DFT results

DFT-r2SCAN run on titanium nitride (TiN) finished: distance of the first peak above the first inflection = 1.7 eV
DFT-r2SCAN run on Cr1 Li1 O7 P2 (space group P2_1) finished: distance of the first peak above the first inflection = 4.5 eV
DFT-r2SCAN run on Pr2NBr2F (space group Ibam), element: N, hole: whole finished: distance of the first peak above the first inflection = 2.3 eV
DFT-r2SCAN run on Mn3 O32 P8 Zn9 (space group P-1) finished: distance of the first peak above the first inflection = 1.3 eV
DFT-r2SCAN run on KNiPO4 (space group Pna21) finished: distance of the first peak above the first inflection = 5.3 eV
DFT-r2SCAN run on gahnite (ZnAl2O4), element: O, hole: whole finished: distance of the first peak above the first inflection = 5.0 eV
DFT-r2SCAN run on barium neodymium nickel oxide (BaNd2NiO5) (space group Immm) finished: distance of the first peak above the first inflection = 4.4 eV
DFT-r2SCAN run on yttrium copper oxide (Y2CuO4) (space group Cmce) finished: distance of the first peak above the first inflection = 0.5 eV